DFT results

Within r2SCAN+rVV10 with HSE06 band edges, Fd-3m MgSc2S4(110) on I-42d CuGaS2(110) is found to have a valence-band edge of the film above that of the substrate of -0.979 eV and a conduction-band edge of the film above that of the substrate of -0.554 eV.